Formula & Space group & Theory & Spin moment of Gd [μB] \\
\hline
orthorhombic CdGdCsSe3 & Cmcm & optB86b-vdW & 6.89 \\